Hg4CdAs2I4 in P21 | r²SCAN+rVV10 | hole mass (at 8° from [101]): 1.7 m_e | hole mass (at 6° from [10−1]): 2.7 m_e | hole mass (along b): 4.7 m_e
gallium monoselenide in C2/m | r²SCAN+rVV10 | mean Bader basin volume (Ga): 18.2 Å³ | mean Bader basin volume (Se): 31.8 Å³
Cs3KCd2Br8 in P-3m1 | HSE | calculated least direct gap: 4.67 eV | calculated band gap with spin-orbit coupling: 4.50 eV | calculated least direct gap with spin-orbit coupling: 4.50 eV
Rb2CuAuS2 in C2/m | r²SCAN+rVV10 shifted to the HSE06 gap | refractive index at 589 nm (along b): 1.86 | refractive index at 589 nm (nearly perpendicular to the bc plane): 2.20 | refractive index at 589 nm (at 4° from c): 3.07
ScPdAuAl in F-43m | r²SCAN | plasma frequency: 5.87 eV | rms Fermi velocity: 6.97 ×10⁵ m/s | resistivity times mean free path: 10.2 ×10⁻¹⁶ Ω m²
Ba2ZnAmO6 in Fm-3m | r²SCAN | volume: 14.5 Å³/atom
CaRhIrGa2 in P4/nmm | r²SCAN | absorption of a small sphere in water (400 to 700 nm): 17 μm²/μm³ | absorption of a small sphere in water (700 to 1350 nm): 4.9 μm²/μm³
SbSe2 in R-3m | r²SCAN+rVV10 | colour CIELAB (L*): 63 | colour CIELAB (a*): 2 | colour CIELAB (b*): -13 | colour CIELAB (C*): 13
MgAg2Au8 in C2/m | r²SCAN | reflectance (450 nm): 42 % | reflectance (550 nm): 81 % | reflectance (633 nm): 88 % | reflectance (650 nm): 89 %
Ba3CaRe2O9 in P-3m1 | r²SCAN | sizes of spin moments (with spin-orbit coupling, Re): 0.63 μB
C28H28Cu2I2N6S2 in P-1 | r²SCAN+rVV10 | electron density of states mass: 14 m_e | effective density of conduction states at 300 K: 1.3e+21 per cm³ | distance to the next conduction band: 0.00 eV | hole mass: 38 m_e | hole density of states mass: 14 m_e | effective density of valence states at 300 K: 1.3e+21 per cm³
MnSnGeO5 in C2/c | r²SCAN+U | electron mass (at 17° from a): 0.33 m_e | electron mass (across that direction): 0.32 m_e